First-principles data

Y-Ru-Sn compound Y2Ru2Sn (Immm), (101) surface by r²SCAN -> surface energy 1.48 J/m2
Y-Zr-Ni compound YZrNi2 (Amm2), (110) surface, no spin by r²SCAN -> surface energy 1.39 J/m2
RbBaBiTeO6 (F-43m), (111) surface by r²SCAN+rVV10 (remark: may be polar) -> surface energy 1.35 J/m2
ReOsSi2P (Pbcn), (111) surface by r²SCAN -> surface energy 2.14 J/m2
LiCa2IBr2ClF (P2_1/m), (100) surface by r²SCAN+rVV10 -> surface energy 0.23 J/m2
lithium copper iodide LiCuI2 (I-42d), (111) surface by r²SCAN+rVV10 -> surface energy 0.28 J/m2
Ti5Fe2Ru8Sn2Si3 (R-3m), (0001) surface by r²SCAN+rVV10 -> surface energy 2.43 J/m2
niobium iron arsenide NbFeAs (F-43m), (110) surface, no spin by r²SCAN -> surface energy 2.33 J/m2
Zr9C6As4 (R-3m), (0001) surface by r²SCAN -> surface energy 0.43 J/m2
La2ZnSiN4 (I-4), (101) surface, another cut by r²SCAN (remark: may be polar) -> surface energy 1.39 J/m2
Ba4BiAuGa6Se10S6 (Pm), (021) surface by r²SCAN (remark: perhaps lowered by a distortion) -> surface energy 0.35 J/m2
Nb2N3 (P-4m2), (100) surface by GGA-PBEsol -> surface energy 1.90 J/m2
La5Nd3O12 (I213), (111) surface by r²SCAN -> surface energy 0.82 J/m2
Cs7Zn12InSe16 (P1), (001) surface, another cut by r²SCAN+rVV10 (remark: may be polar) -> surface energy 0.74 J/m2
TaMoSi2N5 (P-6m2), (0001) surface by r²SCAN -> surface energy 0.04 J/m2
Mn4Rh6CuAuIn4 (P21), (001) surface by r²SCAN -> surface energy 0.96 J/m2
CdGa2SiP4 (I-42m), (110) surface by r²SCAN -> surface energy 0.85 J/m2
Zr3AlGe2Si3 (Cmcm), (103) surface by r²SCAN -> surface energy 1.65 J/m2
Cd4ZnBe3S8 (P1), (010) surface by r²SCAN+rVV10 -> surface energy 0.59 J/m2
Au-Al compound Au4Al3 (I4/mmm), (110) surface by r²SCAN -> surface energy 0.55 J/m2
zirconium titanium carbide ZrTiC (F-43m), (100) surface by r²SCAN -> surface energy 1.89 J/m2
Be2Ge2SbAs3 (C2), (101) surface by r²SCAN -> surface energy 0.88 J/m2
potassium magnesium molybdenum oxide K2MgMo3O8 (R3m), (10-11) surface by r²SCAN -> surface energy 1.26 J/m2
Sn2TeSe (R3m), (21-34) surface by r²SCAN+rVV10 -> surface energy 0.38 J/m2